PBEsol ΔSCF on HSE06 geometries run on amorphous ZrO2 on an amorphous Al2O3 substrate, O atom (bonded to 2 Al at 1.74 to 1.77 Å with an angle of 112°; 4.7 Å into the amorphous Al2O3 from the interface) in a stack (remark: atoms' shifts narrowly missed their lab check; one small model of the interface; includes this model's interface dipole) finished: core-level O 1s binding-energy shift (relative to the mean line inside the amorphous ZrO2) = 0.34 eV, initial-state part of the O 1s shift (relative to the mean line inside the amorphous ZrO2) = -0.63 eV, final-state (screening) part of the O 1s shift (relative to the mean line inside the amorphous ZrO2) = 0.97 eV
binary-encounter-Bethe (BEB) theory on Hartree-Fock orbitals with an ωB97M-V threshold run on gaseous HfCpBr2, name: dibromo(cyclopentadienyl)hafnium (remark: not checked against measurements; Hartree-Fock's electronic state may differ from DFT's) finished: total electron-impact ionization cross section at 50 eV = 21.7 Å², total electron-impact ionization cross section at 70 eV = 22.4 Å², total electron-impact ionization cross section at 100 eV = 21.3 Å², total electron-impact ionization cross section at 200 eV = 16.5 Å², total electron-impact ionization cross section at 500 eV = 9.47 Å², total electron-impact ionization cross section at 1000 eV = 5.70 Å²
r²SCAN+rVV10 + SOC run on Se-substitutional B in freestanding ML 2H-MoSe2 (remark: such values missed their lab check) finished: transition level above valence band (+1/0) = -0.28 eV, transition level below conduction band (+1/0) = 1.74 eV, transition level relative to the vacuum level (+1/0) = -5.76 eV, transition level above valence band (0/-1) = 0.55 eV, transition level below conduction band (0/-1) = 0.92 eV, transition level relative to the vacuum level (0/-1) = -4.93 eV
rev-vdW-DF2 run on reaction BCl* + H* → HCl* + B* on Rh(111) (remark: this method missed its lab check) finished: activation barrier from the separately adsorbed reactants = 2.04 eV
HISS run on Cl on O's site in amorphous In-Ga-Zn oxide (In:Ga:Zn = 1:3:2), Fermi level at the conduction band minimum, against ½Cl2 and ½O2 (remark: a learned potential made the glass; not checked against measurements; some of its traps are shallow in r2SCAN, and may ionise in a larger cell) finished: standard deviation over sites of the formation energy (charge -1) = 0.59 eV
RPBE run on DB_Si (Ge2O back-bond configuration) near the Si0.75Ge0.25(001)/SiO2/HfO2 interface (Si0.75Ge0.25 at the in-plane lattice constant of Si), 0.4 Å into the Si0.75Ge0.25 from interface 4, the lower (001) face of Si0.75Ge0.25 against SiO2, total charge 0, reaction: Si-H + HF → Si-F + H2 (remark: one path at one site in one model; the products have a lower arrangement; not checked against measurements) finished: reverse barrier = 2.25 eV, reaction energy (final less initial state) = -0.57 eV
ωB97M-V/C-PCM//B3LYP-D4 run on aqueous oxidation of the Si-Si bond of Si(OSiH3)2(SiH3)-SiH3 (a cluster model of silicon under its native oxide) by peracetic acid, 1 M etchant, +3 explicit H2O, multi-step oxidation (remark: this method missed its lab check) finished: Gibbs energy of the reactant complex relative to the separated reactants (25 °C) = 33.4 kJ/mol, Gibbs energy of the first transition state relative to the separated reactants (Si-O forms and 3 H transfers, 25 °C) = 81.4 kJ/mol, Gibbs energy of the intermediate relative to the separated reactants (adduct, 25 °C) = 78.0 kJ/mol, Gibbs energy of the second transition state relative to the separated reactants (Si-O forms, Si-Si breaks and O-O breaks, 25 °C) = 98.9 kJ/mol, Gibbs energy of the product complex relative to the separated reactants (25 °C) = -520.9 kJ/mol
scalar-relativistic MP2 run on isolated system of one neutral hydrogen atom and one neutral lutetium atom, zero of energy at infinitely separated atoms, lowest electronic state obtained (remark: not checked against measurements) finished: interaction energy (1.3 Å apart) = 0.042 eV, interaction energy (1.4 Å apart) = -1.239 eV, interaction energy (1.5 Å apart) = -2.098 eV
r²SCAN+rVV10 run on α-cristobalite SiO2(101) surface with 4.9 single silanol groups per nm², band of the O-H stretch of weakly hydrogen-bonded OH bonded to Si (2 modes per cell) at the reacting site before the step O-HfCl3* + H2O → O-HfCl2(OH)* + HCl (earlier: HfCl4 binds at O-H and loses Cl as HCl), cell covering 1.6 square nanometres (remark: such values missed their lab check in r2SCAN+rVV10) finished: harmonic wavenumber (intensity-weighted mean) = 3780 cm-1, harmonic wavenumber with D in place of H = 2754 cm-1
r²SCAN-D4//PBE0-D3(BJ) run on gas-phase reaction SeH(NHtBu) → SeH(NH2) + Me2C=CH2 (remark: not checked against measurements) finished: reaction enthalpy at 298 K = 75.0 kJ/mol
transition-state theory with Eckart tunneling on r²SCAN-D4//ωB97X-D3(BJ) run on gas-phase reaction MoCl4 + HCOOH → Mo(HCOO)Cl3 + HCl (remark: the same calculation in ωB97M-V missed its lab check on rates) finished: log10 of the rate constant in cm³ molecule⁻¹ s⁻¹ (100 °C, high-pressure limit) = -17.0, log10 of the rate constant in cm³ molecule⁻¹ s⁻¹ (200 °C, high-pressure limit) = -16.2, log10 of the rate constant in cm³ molecule⁻¹ s⁻¹ (300 °C, high-pressure limit) = -15.7, log10 of the rate constant in cm³ molecule⁻¹ s⁻¹ (400 °C, high-pressure limit) = -15.2
r2SCAN run on amorphous InGaZnO4 quenched at 270 K/ps, O atom (of a hydroxyl; neighbours Ga at 1.94 Å (which has 5 O), Zn at 2.05 Å (5 O); H at 0.967 Å; 0.97 Å from the defect) at interstitial H (charge -1; as a hydroxyl; nearest metals Zn at 2.4 Å, Ga at 2.4 Å, Ga at 2.8 Å, Ga at 3.4 Å and Ga at 3.6 Å) (remark: such values missed their lab check; a learned potential made the glass; metals trap two of the electrons, and in HSE06 such forms are almost never as stable as charge +1; includes a lasting rearrangement of the glass) finished: quadrupole coupling C_Q of ¹⁷O = -6.36 MHz, field-gradient asymmetry η = 0.79